Simulation summary

crystal; space group; method; calculated electronic band gap [eV]
WCo₂GeSi₂; P4mm; HISS; 0.00